| Crystal | Symmetry | Case | Method | Result |
|---|---|---|---|---|
| TiSiO4 | Cmmm | (100) surface | r²SCAN | surface energy 0.91 J/m² |
| Ag<sub>16</sub>O<sub>32</sub>SbSi<sub>7</sub>Zn<sub>8</sub> | P1 | - | r2SCANh | E<sub>form</sub> -1.54 eV/atom |
| diaspore (AlO(OH)) | Pnma | - | r2SCAN+rVV10, averaged at 300 K | average hole effective mass 2.82 m_0 |
| Na2Hf(OH)6 | R-3 | - | r2SCAN+rVV10 | bulk modulus 37 GPa |